Computed values

formula  case  method  remark  S-O bond length (min) [angstrom]  largest bond length d(S–O) [angstrom]  S–C bond length [angstrom]  S–Co(surf) bond length [angstrom]  z − z(top heavy atom of the adsorbate-free surface) [angstrom]
bare Co(0001)  S atom (in CH3O2S; bonded to 2 O and C, and to Co of the surface) of reacted MeSO3H (split into CH3O2S (on Co) and OH (on Co)), coverage 1.19 per nm²  r2SCAN+rVV10  other products may be lower  1.50  1.56  1.79  2.11  1.9